{"compound": "KNa4H5", "space_group": "C2/m", "method": "DFT-r2SCAN", "conduction-band effective mass [m0]": 0.60}
{"compound": "Zn2TbPN4", "space_group": "#121", "method": "DFT-r2SCAN", "conduction-band effective mass [m0]": 0.33}
{"compound": "Cs3SrNi2F9", "space_group": "P-3m1", "method": "r²SCAN+U", "conduction-band effective mass [m0]": 24.00}
{"compound": "AlYTeO6", "space_group": "#163", "method": "DFT-r2SCAN", "conduction-band effective mass [m0]": 0.62}
{"compound": "TlCr2V3S8", "space_group": "Cm", "method": "DFT-r2SCAN", "conduction-band effective mass [m0]": 15.00}
{"compound": "C10H11F4N3O6", "space_group": "#5", "method": "r²SCAN+rVV10", "conduction-band effective mass [m0]": 24.00}
{"compound": "C26H10F8", "space_group": "#2", "method": "r²SCAN+rVV10", "conduction-band effective mass [m0]": 4.10}
{"compound": "PuMgBr4", "space_group": "#10", "method": "r²SCAN+rVV10", "conduction-band effective mass [m0]": 0.59}
{"compound": "IrNbSe4", "space_group": "#31", "method": "r²SCAN+rVV10", "conduction-band effective mass [m0]": 1.00}
{"compound": "C24H30N6O6S2", "space_group": "#2", "method": "r²SCAN+rVV10", "conduction-band effective mass [m0]": 42.00}
{"compound": "Bi4O4ICl3", "space_group": "#99", "method": "r²SCAN+rVV10", "conduction-band effective mass [m0]": 0.40}
{"compound": "V2ZnO4", "space_group": "#88", "method": "r²SCAN+U", "conduction-band effective mass [m0]": 13.00}
{"compound": "PuScBa2O6", "space_group": "#225", "method": "DFT-r2SCAN", "conduction-band effective mass [m0]": 9.20}
{"compound": "Cu3Na2FrP2", "space_group": "#166", "method": "DFT-r2SCAN", "conduction-band effective mass [m0]": 0.22}
{"compound": "KNaVSe3", "space_group": "C2/c", "method": "r²SCAN+rVV10", "conduction-band effective mass [m0]": 3.00}
{"compound": "Bi2GaLiCs2", "space_group": "#72", "method": "r²SCAN+rVV10", "conduction-band effective mass [m0]": 0.60}